Simulation summary

r²SCAN and r²SCAN+rVV10 run on orthorhombic Cs₃Na₂SnP₃ (Cmce, No. 64) finished: highest longitudinal-optic (LO) polar mode frequency = 313 cm⁻¹